Simulation summary

formula  symmetry  theory  remark  E_form [eV/atom]
ZnCu2Al2Te6  P1  GAM  doubtful: it includes the strain energy of another functional's geometry  0.06
Sc2S2Se  Immm  rev-vdW-DF2  doubtful: it includes the strain energy of another functional's geometry  -1.99